Within r²SCAN+U, Ca2MnWO6 [R3, rhombohedral] (T = 600 K) is found to have a heat-carrier mean free path (median) of 12 nm, a median velocity of the phonons responsible for heat conduction of 3.0 km/s and a median relaxation time τ of the heat carriers of 3.8 ps.
SrMoSbO6 [P-31c] (at 300 K) was studied in r²SCAN+U, where its heat-carrier mean free path (median) equals 16 nm, its median velocity of the phonons responsible for heat conduction equals 2.8 km/s and its median relaxation time τ of the heat carriers equals 5.9 ps.
Within r²SCAN, K2LiBO3 [C2] (at 300 K) is found to have a heat-carrier mean free path (median) of 4.1 nm, a median velocity of the phonons responsible for heat conduction of 2.4 km/s and a median relaxation time τ of the heat carriers of 1.5 ps.
ZnFeCrO4 [Imma, orthorhombic] (T = 300 K) was studied in r²SCAN+U, where its heat-carrier mean free path (median) equals 200 nm, its median velocity of the phonons responsible for heat conduction equals 3.7 km/s and its median relaxation time τ of the heat carriers equals 42 ps.
ZnMnGa4S8 [P-4, tetragonal] (T = 600 K) was studied in r²SCAN, where its heat-carrier mean free path (median) equals 65 nm, its median velocity of the phonons responsible for heat conduction equals 2.7 km/s and its median relaxation time τ of the heat carriers equals 22 ps.
Within r²SCAN, ZnSiAsP [I212121, orthorhombic] (T = 300 K) is found to have a heat-carrier mean free path (median) of 310 nm, a median velocity of the phonons responsible for heat conduction of 3.1 km/s and a median relaxation time τ of the heat carriers of 80 ps.
CaMnGeO4 [Pnma, orthorhombic] (T = 300 K) was studied in r²SCAN+U, where its heat-carrier mean free path (median) equals 45 nm, its median velocity of the phonons responsible for heat conduction equals 3.1 km/s and its median relaxation time τ of the heat carriers equals 12 ps.
Within r²SCAN, Na2AgAs [Cmcm, orthorhombic] (T = 300 K) is found to have a heat-carrier mean free path (median) of 8.8 nm, a median velocity of the phonons responsible for heat conduction of 1.9 km/s and a median relaxation time τ of the heat carriers of 4.3 ps.
Within r²SCAN+rVV10, BaMg2Bi2 [P-3m1, trigonal] (T = 600 K) is found to have a heat-carrier mean free path (median) of 19 nm, a median velocity of the phonons responsible for heat conduction of 1.5 km/s and a median relaxation time τ of the heat carriers of 14 ps.
InAlWO6 [P-31c, trigonal] (T = 300 K) was studied in r²SCAN, where its heat-carrier mean free path (median) equals 48 nm, its median velocity of the phonons responsible for heat conduction equals 3.0 km/s and its median relaxation time τ of the heat carriers equals 12 ps.
BaMg2(PO4)2 [R-3, rhombohedral] (T = 300 K) was studied in r²SCAN, where its heat-carrier mean free path (median) equals 9.6 nm, its median velocity of the phonons responsible for heat conduction equals 3.2 km/s and its median relaxation time τ of the heat carriers equals 2.9 ps.
Within r²SCAN, LaMnSbO [P4/nmm, tetragonal] (T = 600 K) is found to have a heat-carrier mean free path (median) of 16 nm, a median velocity of the phonons responsible for heat conduction of 2.1 km/s and a median relaxation time τ of the heat carriers of 7.6 ps.
Within r²SCAN+rVV10, YBiS3 [P21/m, monoclinic] (T = 600 K) is found to have a heat-carrier mean free path (median) of 24 nm, a median velocity of the phonons responsible for heat conduction of 1.9 km/s and a median relaxation time τ of the heat carriers of 11 ps.
Eu4OCl6 [P63mc, hexagonal] (T = 300 K) was studied in r²SCAN+rVV10, where its heat-carrier mean free path (median) equals 23 nm, its median velocity of the phonons responsible for heat conduction equals 1.6 km/s and its median relaxation time τ of the heat carriers equals 14 ps.
Within r²SCAN+rVV10, K6MnSe4 [P63mc, hexagonal] (T = 300 K) is found to have a heat-carrier mean free path (median) of 17 nm, a median velocity of the phonons responsible for heat conduction of 1.7 km/s and a median relaxation time τ of the heat carriers of 10 ps.
TaO2 [I41/a] (at 300 K) was studied in r²SCAN, where its heat-carrier mean free path (median) equals 25 nm, its median velocity of the phonons responsible for heat conduction equals 2.7 km/s and its median relaxation time τ of the heat carriers equals 7.0 ps.
Within r²SCAN, LiInMo2O8 [C2/c, monoclinic] (T = 300 K) is found to have a heat-carrier mean free path (median) of 18 nm, a median velocity of the phonons responsible for heat conduction of 2.8 km/s and a median relaxation time τ of the heat carriers of 6.2 ps.
Within r²SCAN+rVV10, CuIn3P2Te2 [P-4m2, tetragonal] (T = 600 K) is found to have a heat-carrier mean free path (median) of 49 nm, a median velocity of the phonons responsible for heat conduction of 2.0 km/s and a median relaxation time τ of the heat carriers of 25 ps.
Within r²SCAN, Zr2N2Se [P63/mmc] (at 300 K) is found to have a heat-carrier mean free path (median) of 44 nm, a median velocity of the phonons responsible for heat conduction of 3.1 km/s and a median relaxation time τ of the heat carriers of 13 ps.
Bi2Se2S [R3m] (at 300 K) was studied in r²SCAN+rVV10, where its heat-carrier mean free path (median) equals 34 nm, its median velocity of the phonons responsible for heat conduction equals 1.5 km/s and its median relaxation time τ of the heat carriers equals 20 ps.
Within r²SCAN, MnInAlS4 [I-4, tetragonal] (T = 600 K) is found to have a heat-carrier mean free path (median) of 59 nm, a median velocity of the phonons responsible for heat conduction of 2.4 km/s and a median relaxation time τ of the heat carriers of 23 ps.
rock-salt ZrC [Fm-3m] (at 600 K) was studied in r²SCAN, where its heat-carrier mean free path (median) equals 29 nm, its median velocity of the phonons responsible for heat conduction equals 3.8 km/s and its median relaxation time τ of the heat carriers equals 6.9 ps.
KTbS2 [R-3m, rhombohedral] (T = 600 K) was studied in r²SCAN+rVV10, where its heat-carrier mean free path (median) equals 12 nm, its median velocity of the phonons responsible for heat conduction equals 2.3 km/s and its median relaxation time τ of the heat carriers equals 5.2 ps.
InAlSb2 [P-4m2, tetragonal] (T = 600 K) was studied in r²SCAN+rVV10, where its heat-carrier mean free path (median) equals 110 nm, its median velocity of the phonons responsible for heat conduction equals 2.1 km/s and its median relaxation time τ of the heat carriers equals 50 ps.